DFT results

Compound  Case  Functional  Remark  Result
t-HfO$_{2}$ (110) slab in vacuum (P42/nmc, 6 cation layers)  Miller indices based on a 3.6 × 3.6 × 5.2 Å unit cell, each surface carrying 2 extra O in peroxide form per 26 Å² cell  HSE06 on r2SCAN+rVV10 geometries  not checked against measurements; the k-mesh can miss a band edge  VBM depth below the mean vacuum level of the two faces 8.07 eV; mean of the top- and bottom-surface EAs 3.15 eV; calculated E$_{gap}$ (counting any surface states) 4.93 eV
a free-standing (010) film of 5 cation layers cut from monoclinic (P21/c) ZrO2  bare  one-shot HSE06 on r2SCAN+rVV10 orbitals and geometries  this method missed its lab check; it may have no barrier to the lower form; only metastable; the k-mesh can miss a band edge  bulk-referenced IP of the surface with the higher vacuum energy 8.83 eV; ionization energy from the bulk VBM at the surface with the lower vacuum level 8.68 eV
slab model of the orthorhombic Pbcn Hf$_{0.5}$Zr$_{0.5}$O$_{2}$ (100) surface (free-standing, 6 cation layers)  orientation given in the axes of a 4.9 × 5.7 × 5.2 Å cell, Hf planes alternating with Zr planes, both faces clean  r2SCAN+rVV10  the same calculation in HSE06 missed its lab check; the k-mesh can miss a band edge  average bulk-referenced IP of the two surfaces 7.93 eV